When trigonal Pt5SSe8Te (space group P3m1) ((0001)-plane biaxial strain: +1.5%) is calculated with vdW-DF2, the density of states within about 0.4 eV of the Fermi level is 0.283 states/eV per atom.
We ran rVV10+SOC on hexagonal W3InO9 (space group P6mm) and found that its density of states within about 0.4 eV of the Fermi level is 0.189 states/eV per atom.